DFT results

crystal & case & theory & remark & quadrupole coupling C_Q of ¹⁷O [MHz] \\
\hline
a-InGaZnO4 (cooling rate 270 K/ps) & O atom (bonded to 1 Ga and 2 Zn at 1.84 to 1.97 Å), quenched sample no. 2, free of defects & LAK on r²SCAN geometries & such values missed their lab check; a learned potential made the glass; the sign means little, as η is near 1 & 3.33 \\